SiC (P6$_{3}$mc), B on Si's site at the C core of the basal 90° Shockley partial, 4H polytype, Burgers vector 1/3⟨1-100⟩, line along ⟨11-20⟩, glide plane (0001), core structure: glide set, with the single-period reconstruction, one defect per 12.3 Å of line by HSE06 on r2SCAN geometries (remark: the same calculation in r2SCAN missed its lab check in Si) => defect–dislocation binding energy at E$_{F}$ = E$_{V}$ + 0.51 eV, positive for attraction 1.67 eV, defect–dislocation binding energy at E$_{F}$ = E$_{V}$ + 2.61 eV, positive for attraction 0.52 eV
Si$_{2}$N$_{2}$O (Cmc2$_{1}$), F$_{\mathrm{O}}$–N$_{\mathrm{O}}$ complex, charge +1, spin 1/2, about Cs symmetry, nucleus: Si with 1 O at 1.62 Å and 3 N at 1.71 to 1.74 Å, 4.18 Å from the atom with the most spin, mean of 2 alike by DD-PBE0 on HSE06 geometries (remark: the isotropic part lacks core polarization) => Si-29 contact hyperfine constant -3.27 MHz, anisotropic ²⁹Si hyperfine constant b (A∥ = a + 2b) -0.52 MHz
monoclinic HfO$_{2}$ (P2$_{1}$/c), Al$_{\mathrm{Hf}}$–Nb$_{\mathrm{Hf}}$ complex, charge -1, spin 1/2, about C1 symmetry, nucleus: Nb with 7 O at 2.02 to 2.25 Å, part of the defect and with the most spin by PBEsol on HSE06 geometries (remark: transition-metal guests' couplings missed their lab check; much of the isotropic part may be the PAW potential's error; the PAW potential put a test molecule's isotropic part far off; the orbital term is left out, and may be large) => isotropic HFCC of niobium-93 -139 MHz
Co (Fm$\bar{3}$m), free-standing 4 nm thick (111) film, 20 atomic layers by RPBE on rescaled PBEsol geometries (remark: a lower magnetic state may have been missed) => largest atomic moment, m$_{max}$ 1.77 μ_B, algebraically smallest magnetic moment on any atom (largest moment defined as positive) 1.70 μ_B, signed sum of atomic magnetic moments in the 20-atom cell 34.18 μ_B